formula  method  r(W–C) of the reacting bond in the first reactant [Å]  MBO of the reacting W–C bond in reactant 1  W Hirshfeld charge (first reactant) [e]  length of the hydrogen–oxygen bond that reacts in the second reactant [Å]  Mayer bond order (MBO) of the reactive H–O bond in the second reactant
the gas-phase protolysis WH2Cp2 + CH3CH2OH → WH2(CH3CH2O)Cp + CpH  ωB97X-D3(BJ)  2.22  2.46  0.17  0.96  0.98